Simulation summary

compound, symmetry, system, functional, mean distance to the closest neighbouring atom [Å], z_max − z_min of the slab's atomic positions [Å], minimum interatomic distance [Å]
lithium magnesium nitride(110), "F-43m, no. 216", 3.5 Å film, HSE06, 2.039, 3.922, 2.016
CaPtAl, P4/nmm, "(100) surface, 4.2 Å film", r2SCAN, 2.569, 3.020, 2.434